Computed values

compound, symmetry, method, electronic DOS in a window of about ±0.2 eV centered on the Fermi energy [states/eV per atom]
SbS₃, No. 63, rVV10, 0.570